crystal & space group & case & theory & remark & result \\
\hline
ScRhSnAl4 & P4/mmm & - & r²SCAN & - & lattice constant a 4.279 Å; lattice constant c 6.824 Å; density 4.979 g/cm³; mean distance to the nearest neighbour 2.652 Å; shortest distance from Sc to its first shell of neighbours 2.987 Å; longest distance from Sc to its first shell of neighbours 3.025 Å \\
Al$_5$Co$_4$Ru & P4/mmm, no. 123 & - & HSE06 & without LO-TO splitting & top optical phonon 453 cm-1 \\
Ba2SnAs2 & Immm & - & HSE06 & doubtful: it includes the strain energy of another functional's geometry & energy of formation -0.94 eV/atom \\
CGeSi$_6$ & Amm2, no. 38 & [001] axis strained uniaxially by -0.75% & PBEsol & - & volume 17.6 Å³/atom \\
Al$_4$Ga$_4$S$_4$SeTe$_3$ & P3m1, no. 156 & [11-20] axis strained uniaxially by -1.5% & r2SCAN+D3(BJ) & - & volume 25.1 Å³/atom \\
Ag$_3$IrSr$_4$ & R-3m, no. 166 & - & r²SCAN & - & volume 27.5 Å³/atom \\
Pb$_6$S$_5$Se$_4$TeZn$_4$ & Pm, no. 6 & constrained to the Pb$_6$Sn$_4$Se$_4$TeS$_5$ lattice & PBEsol & - & calculated smallest direct gap 0.589 eV \\
C$_3$H$_6$N$_8$O$_6$ & P-1, no. 2 & P = 1 GPa & r2SCAN+D3(BJ) & - & change in volume -5.071 % \\
NiPd$_6$Zn & P4/mmm, no. 123 & - & optPBE-vdW & - & density of states within about 0.2 eV of the Fermi level 1.504 states/eV per atom; spin polarisation near the Fermi level -26.98 %; largest spin moment on one atom 0.438 μB \\
FeNi$_5$ & Cmmm, no. 65 & - & PBEsol & - & volume 10.5 Å³/atom \\
CsN$_2$Sb & Fd-3m, no. 227 & - & HSE06 & doubtful: two programs disagree under PBEsol & refractive index at 589 nm 2.289; extinction coefficient at 589 nm 0.057 \\
AgAl$_6$PtRu$_2$ & Amm2, no. 38 & - & LDA & - & density of states within about 0.2 eV of the Fermi level 0.165 states/eV per atom \\